Computed values

At the r2SCAN+rVV10 level, the reaction Zn(CH3)2(g) → ZnCH3* + CH3* (dissociative adsorption; ZnCH3 goes to the As atom and CH3 to the Ga atom) at a threefold atom at the trench's edge and the dimer atom that it bears (bare Ga and bare As) on clean GaAs(001) β2(2×4) (2.55 nm² supercell) shows a product-state bond length of the newly formed Zn–As bond of 2.33 Å and a product-state bond length of the newly formed C–Ga bond of 1.96 Å.